RaPbSO6 (space group P312) | LDA (remark: doubtful) | hole mass (harmonic mean over directions) 5.050 m_e
LiTlHfF6 (space group P312) | HSE06 | calculated band gap 6.82 eV
tetragonal Sc-Au-Cu-Ag compound Sc4Au4CuAg3 (space group I4mm, No. 107) | PET-MAD-S 1.6 (machine-learned potential) | shear modulus (Hill average) 40.14 GPa | Young's modulus (Hill average) 106.6 GPa | highest zone-centre vibration of the computed cell 235.0 cm⁻¹ | energy of mixing from ScAuAg and ScAuCu in the P4/mmm structure 8.323 meV/atom | Poisson's ratio (Hill average) 0.328 | longitudinal speed of sound in a polycrystal 3.890 km/s
RuPtAgAl3 (space group Amm2) | HSE06 | energy of formation -0.54 eV per atom
tetragonal SnGe3S8 (space group P-4, No. 81) | GLLB-SC | calculated smallest direct gap 3.922 eV
Y2PdZnAl4 (space group Amm2) | r²SCAN | resistivity at 300 K 40.1 μΩ cm
tetragonal Sc-Pt-Ag compound Sc2PtAg (space group P4/mmm, No. 123) | LDA (remark: doubtful) | density of states within about 0.2 eV of the Fermi level 0.758 states/eV per atom
rhombohedral Sr4N2HCl (space group R-3m, No. 166) | r²SCAN+D3(BJ)-ATM (remark: doubtful) | hole mass (harmonic mean over directions) 3.198 m_e
Nb2AlC (space group R-3m), -1.5% biaxial strain in the (0001) plane | PBEsol | lowest optical phonon at the zone centre (negative if imaginary) 169.4 cm⁻¹
monoclinic potassium indium oxide (K5InO4) (space group P2/m, No. 10) | PBEsol (remark: without LO-TO splitting) | top optical phonon 410 cm⁻¹
hexagonal barium strontium chloride (Ba2SrCl6) (space group P-62m, No. 189), strained +4.5% in shear between [1-100] and [0001] | r²SCAN+D3(BJ)-ATM (remark: without LO-TO splitting) | top optical phonon 234 cm⁻¹
orthorhombic calcium silver phosphide (CaAg4P2) (space group Cmmm, No. 65) | PBEsol | density of states within about 0.2 eV of the Fermi level 0.246 states/eV per atom
hexagonal Mn3Ge (space group P63/mmc, No. 194), +2.4% equibiaxial strain in (0001) | WC | density of states within about 0.2 eV of the Fermi level 0.971 states/eV per atom | spin polarisation near the Fermi level -16.92 % | largest spin moment on one atom 2.885 μB [observed: unstrained Mn3Ge (hexagonal, P63/mmc): ordered moment = 2 μB (for Mn, neutron diffraction)]
tetragonal Ga2Se2Te (space group I41md, No. 109), -3% uniaxial deformation along [001], cell otherwise fixed | PET-OMAD-S (machine-learned potential) | energy relative to the unstrained cell 2.717 meV/atom | uniaxial stress, positive in tension -1.071 GPa
orthorhombic CsAlSeS (space group Ama2, No. 40), -0.5% [001] uniaxial strain | PBEsol | volume 34.9 Å³ per atom
orthorhombic potassium sodium calcium hydride (KNa2CaH5) (space group Immm, No. 71) | PET-OMat-S (machine-learned potential) | volume 17.5 Å³ per atom
Mn2GeS4 (space group I-42m) | LDA | mean electron mass 0.98 electron masses
orthorhombic SnGe3Si6 (space group Imm2, No. 44), -1.5% equibiaxial strain in (100) | r²SCAN (remark: doubtful: differences from other cells or methods may come from unequal k-meshes, smearings or other settings) | lowest optical phonon at the zone centre (negative if imaginary) 57.30 cm⁻¹
cubic Ti-Ag-Cu-Sn compound TiAgCuSn (space group F-43m, No. 216) | PET-OMat-S (machine-learned potential) | energy of formation 0.06 eV per atom
PbGeSi3 (space group R3m) | PET-MAD-S 1.6 (machine-learned potential) | elastic constant C44 30.97 GPa | Poisson's ratio (Hill average) 0.267 | longitudinal speed of sound in a polycrystal 4.735 km/s | transverse speed of sound in a polycrystal 2.671 km/s | elastic Debye temperature 304.5 K
orthorhombic copper tin oxide (CuSn3O4) (space group Pmm2, No. 25) | r²SCAN | density of states within about 0.2 eV of the Fermi level 0.213 states/eV per atom
cubic V-Mn compound VMn3 (space group Pm-3m, No. 221) | HSE06 | calculated band gap 0.00 eV
SrPdO3 (space group P63mc) | HSE06 | calculated smallest direct gap 3.668 eV
orthorhombic Pt-Pd compound Pt5Pd (space group Cmmm, No. 65), strained +4.5% in shear between [001] and [100] | r²SCAN | lowest optical phonon at the zone centre (negative if imaginary) 99.42 cm⁻¹